DFT results

When a (1 0 0)-oriented surface of KCdSb (potassium cadmium antimonide) (space group P4/nmm, no. 129) (t_film = 19.2 Å) is calculated with DFT (PBEsol), the ionization energy is 3.26 eV.
We ran DFT (PBEsol) on a (11-20)-oriented surface of AsIn3PSb (space group P3m1, no. 156) (t_film = 8.7 Å) and found that its ionization energy is 4.87 eV.
When a sheet of ε-MoO3 (1 layer thick) is calculated with HSE06@PBE, the ionization energy is 9.57 eV. Measurements on MoO3 (Pnma) find an ionisation energy of 9.5 eV.
We ran DFT (PBE) on a (0 1 0)-oriented surface of As3Ga4InSb2 (space group Imm2, no. 44) (t_film = 4.3 Å) and found that its ionization energy is 4.59 eV.
We ran DFT (PBE) on a (0 1 0)-oriented surface of Pt2SSe2Te (space group Cm, no. 8) (t_film = 3.8 Å) and found that its ionization energy is 4.64 eV.
When the (11-20) surface of ZnHgSSe (space group R3m) (8.1 Å film) is calculated with DFT (PBEsol), the ionization energy is 5.71 eV.
We ran DFT (PBEsol) on a (0 0 1)-oriented surface of distorted antiperovskite AsCa3N (t_film = 13.3 Å) and found that its ionization energy is 2.04 eV.
We ran DFT (PBEsol) on a (11-20) film of MgZn4S5 (magnesium zinc sulfide) (~8 Å thick, indexed on the ordered crystal's axes) and found that its ionization energy is 6.18 eV.